First-principles data

Formula	System	Functional	Remark	Shortest Cl-Pt bond length between adsorbate and surface [Å]
atomic Cl adsorbed on Pt(111), with a quarter layer of O in fcc hollows (2×2)	coverage 0.94 per nm²	r2SCAN+rVV10	the program warned about an electronic state	2.29